Calculated properties

crystal & symmetry & case & method & result \\
\hline
In$_3$CuP$_2$S$_2$ & P$\bar{4}$m2 & Pb-for-In substitution (next to 2 P and 2 S), 1/12 substitution & LDA & theoretical HOMO-LUMO gap 0.000 eV \\
ordered In$_{0.5}$Ga$_{0.5}$S & P2$_1$/m & (010) facet, thickness t = 5.5 Å & HSE06 & E$_{vac}$ − E$_{CBM}$ 3.1 eV \\
Ti2CoAl2 & I4mm & neutral Ti-on-Co antisite, 25-atom cell & r2SCAN+rVV10 & DOS near E$_F$ (about ±0.4 eV) 0.798 states/eV per atom \\
AlBa$_2$ & I4/mmm & neutral Ba self-interstitial, cell size N$_{atoms}$ = 27 & MS-PBEl & DOS near E$_F$ (about ±0.4 eV) 0.867 states/eV per atom \\
Au$_6$La & C2/c & (010) facet, thickness t = 7.8 Å & PBEsol & work function φ 4.0 eV \\
ordered TaW$_{0.75}$Mo$_{0.25}$ & Pmmm & - & r2SCAN & a 3.223 Å; cell parameter along the b axis 4.560 Å; lattice parameter c 9.116 Å \\
WCo2Ni & I4/mmm & - & TM & DOS near E$_F$ (about ±0.2 eV) 1.118 states/eV per atom; Fermi velocity averaged over the Fermi surface 2.270 10⁵ m/s \\
SnCoTi & P6$_3$/mmc & (10$\bar{1}$0) facet, thickness t = 11.4 Å & r2SCAN & surface formation energy 1.9 J/m² \\